DFT results

With r²SCAN, we obtain for Sc2InAl2 in #127 an absolute ratio of negative- to positive-Grüneisen mode contributions to thermal expansion at 300 K, calculated with r²SCAN of 0.00 % and a mean linear thermal expansion coefficient at 300 K within the full quasi-harmonic approximation (r2SCAN) of 13.4 ppm/°C.
Calculations on Ti3InC2 in #194 with r²SCAN yield an absolute ratio of negative- to positive-Grüneisen mode contributions to thermal expansion at 300 K, calculated with r²SCAN of 0.00 % and a mean linear thermal expansion coefficient at 300 K within the full quasi-harmonic approximation (r2SCAN) of 7.2 ppm/°C.
With r²SCAN, we obtain for HfZr4C4 in #87 an absolute ratio of negative- to positive-Grüneisen mode contributions to thermal expansion at 300 K, calculated with r²SCAN of 0.00 %, a mean linear thermal expansion coefficient at 300 K within the full quasi-harmonic approximation (r2SCAN) of 5.5 ppm/°C and a mean thermal pressure coefficient over 300–1000 K (r2SCAN) of 3.58 MPa/K.
Calculations on ZrAl4C4 in #164 with r²SCAN yield an absolute ratio of negative- to positive-Grüneisen mode contributions to thermal expansion at 300 K, calculated with r²SCAN of 0.00 % and a mean linear thermal expansion coefficient at 300 K within the full quasi-harmonic approximation (r2SCAN) of 5.9 ppm/°C.
Calculations on Ruddlesden-Popper Ba2SnO4 in I4/mmm with r²SCAN yield an absolute ratio of negative- to positive-Grüneisen mode contributions to thermal expansion at 300 K, calculated with r²SCAN of 2 %, a mean linear thermal expansion coefficient at 300 K within the full quasi-harmonic approximation (r2SCAN) of 11.0 ppm/°C and a mean thermal pressure coefficient over 300–1000 K (r2SCAN) of 3.64 MPa/K.
Calculations on TmB2C2 in P4/mbm with r²SCAN yield an absolute ratio of negative- to positive-Grüneisen mode contributions to thermal expansion at 300 K, calculated with r²SCAN of 0.00 % and a mean linear thermal expansion coefficient at 300 K within the full quasi-harmonic approximation (r2SCAN) of 6.7 ppm/°C.
Calculations on CrGeO4 in #109 with r²SCAN yield an absolute ratio of negative- to positive-Grüneisen mode contributions to thermal expansion at 300 K, calculated with r²SCAN of 0.00 %, a mean linear thermal expansion coefficient at 300 K within the full quasi-harmonic approximation (r2SCAN) of 5.8 ppm/°C and a mean thermal pressure coefficient over 300–1000 K (r2SCAN) of 5.56 MPa/K.
With r²SCAN, we obtain for ThCu2Si2 in #139 an absolute ratio of negative- to positive-Grüneisen mode contributions to thermal expansion at 300 K, calculated with r²SCAN of 0.00 %, a mean linear thermal expansion coefficient at 300 K within the full quasi-harmonic approximation (r2SCAN) of 11.6 ppm/°C and an abs(mean α_L(300–1000 K) − 8 × 10⁻⁶/K) by r²SCAN of 3.61 ppm/°C.
With r²SCAN, we obtain for TaPd2 in #71 an absolute ratio of negative- to positive-Grüneisen mode contributions to thermal expansion at 300 K, calculated with r²SCAN of 0.00 % and a mean linear thermal expansion coefficient at 300 K within the full quasi-harmonic approximation (r2SCAN) of 9.9 ppm/°C.
With r²SCAN, we obtain for LuScO2 in #166 an absolute ratio of negative- to positive-Grüneisen mode contributions to thermal expansion at 300 K, calculated with r²SCAN of 9 %, a mean linear thermal expansion coefficient at 300 K within the full quasi-harmonic approximation (r2SCAN) of 6.8 ppm/°C and a mean thermal pressure coefficient over 300–1000 K (r2SCAN) of 2.89 MPa/K.
Calculations on MgZn4S5 in P3m1 with r²SCAN yield an absolute ratio of negative- to positive-Grüneisen mode contributions to thermal expansion at 300 K, calculated with r²SCAN of 25 % and a r2SCAN-calculated strength of the thermoelastic relaxation at 300 K of 3.65 parts per thousand.
With r²SCAN, we obtain for Rb2Li2SiO4 in P-1 an absolute ratio of negative- to positive-Grüneisen mode contributions to thermal expansion at 300 K, calculated with r²SCAN of 0.00 % and an Eα² at 300 K (Young's modulus E, mean linear CTE α from r2SCAN) of 31.0 J/(m³ K²).
Calculations on Ti4AlC2 in #63 with r²SCAN yield an absolute ratio of negative- to positive-Grüneisen mode contributions to thermal expansion at 300 K, calculated with r²SCAN of 0.00 % and a mean linear thermal expansion coefficient at 300 K within the full quasi-harmonic approximation (r2SCAN) of 6.7 ppm/°C.
With r²SCAN, we obtain for Magnéli phase V5O9 an absolute ratio of negative- to positive-Grüneisen mode contributions to thermal expansion at 300 K, calculated with r²SCAN of 0.00 %, a mean linear thermal expansion coefficient at 300 K within the full quasi-harmonic approximation (r2SCAN) of 7.0 ppm/°C and a r2SCAN-calculated strength of the thermoelastic relaxation at 300 K of 8.00 parts per thousand.
With r²SCAN, we obtain for Ti3Al2O in #213 an absolute ratio of negative- to positive-Grüneisen mode contributions to thermal expansion at 300 K, calculated with r²SCAN of 0.00 %, a mean linear thermal expansion coefficient at 300 K within the full quasi-harmonic approximation (r2SCAN) of 9.1 ppm/°C and a (∂P/∂T)_V (high-T limit, r2SCAN) of 4.74 MPa/K.
With r²SCAN, we obtain for GaTiOF5 in P1 an absolute ratio of negative- to positive-Grüneisen mode contributions to thermal expansion at 300 K, calculated with r²SCAN of 1 %, a mean linear thermal expansion coefficient at 300 K within the full quasi-harmonic approximation (r2SCAN) of 24.2 ppm/°C and a r2SCAN-calculated strength of the thermoelastic relaxation at 300 K of 11.79 parts per thousand.